[PBEsol on HSE06 geometries] SiO₂/Si(001) (model 3), regular Si-Si bond with added NH (charge 0; 1.2 Å into the Si from the interface; nearest its centre are N at 0.2 Å, H at 1.1 Å and Si at 1.6 Å) in a stack (remark: atoms' shifts narrowly missed their lab check; one small model of the interface): defect-induced Si 2p core-level binding-energy shift without final-state effects, for an individual atom 5.1 Å from the defect centre = 0.04 eV
[PBEsol on HSE06 geometries] Si3N4 on the polar faces of GaN, N vacancy (charge -1; 5.1 Å into the amorphous Si3N4 from the interface at the Ga face (0001) of GaN; nearest its centre are Si at 1.7 Å, Si at 2.0 Å and N at 2.7 Å) in a stack (remark: atoms' shifts narrowly missed their lab check; one small model of the interface; includes a wider rearrangement of the stack; atoms move off their sites; a lower structure may be missing): defect-induced Si 2p core-level binding-energy shift without final-state effects, for an individual atom 1.7 Å from the defect centre = -0.88 eV, defect-induced Si 2p core-level binding-energy shift without final-state effects, for an individual atom 2.0 Å from the defect centre = -1.55 eV, defect-induced N 1s XPS binding energy shift in the initial-state approximation for the one atom of the lower-valued of 2 types located 2.7 Å from the center of the defect = -1.68 eV, defect-induced chemical shift of the nitrogen 1s binding energy (initial state, one atom, higher-valued of 2 environments at 2.7 Å from the defect centre) = -1.14 eV, defect-induced N 1s core-level binding-energy shift without final-state effects, for an individual atom 2.8 Å from the defect centre = -0.15 eV, mean defect-induced chemical shift of the nitrogen 1s binding energy (initial state, 2 atoms at 3.0 Å from the defect centre) = -0.54 eV
[PBEsol on HSE06 geometries] SiO₂ on a 4H-SiC(11-20) substrate, Si vacancy (charge +2; 2.2 Å into the 4H-SiC from the interface; nearest its centre are C at 0.5 Å, C at 1.6 Å and C at 1.6 Å) in a stack (remark: atoms' shifts narrowly missed their lab check; one small model of the interface; includes a wider rearrangement of the stack; atoms move off their sites): defect-induced initial-state Si 2p binding-energy shift for one atom 3.0 Å from the defect center (3rd highest value among 3 site types at that distance) = 1.02 eV, initial-state Si 2p BE shift due to the defect for the atom with the 2nd highest of 3 distinct values 3.0 Å from its center = 1.09 eV, defect-induced initial-state Si 2p binding-energy shift for one atom 3.0 Å from the defect center (highest value among 3 site types at that distance) = 1.68 eV, change in Si 2p binding energy on introducing the defect (initial-state model, 3-atom average for the lower-valued of 2 kinds of site 3.1 Å from the defect centre) = 0.92 eV, initial-state contribution to the defect-induced Si 2p binding-energy shift ΔEB, averaged over 2 atoms 3.1 Å from the defect center (algebraically higher of 2 distinct shifts at that distance) = 0.99 eV, defect-induced Si 2p XPS binding energy shift in the initial-state approximation for the one atom of the lower-valued of 2 types located 3.2 Å from the center of the defect = 0.97 eV